Simulation summary

hydroxyl-covered monoclinic HfO2(-111) with OH densities of 2.3 nm⁻² (terminal) and 2.3 nm⁻² (bridging), surface O atom (bonded to 3 Hf, and to Hf of the adsorbate; 1.1 Å below the adsorbate-free surface's top heavy atom) beside the adsorbed product of the step O-HfI3* + H2O → O-HfI2(OH)* + HI (earlier: HfI4 binds at O-H and loses I as HI), adsorbate coverage of 0.76 per nm² by r2SCAN+rVV10 (remark: the product may have lower forms) -> smallest bonded O–Hf distance 2.06 Å, largest bonded O–Hf distance 2.37 Å, bond length between surface O and adsorbate Hf 2.13 Å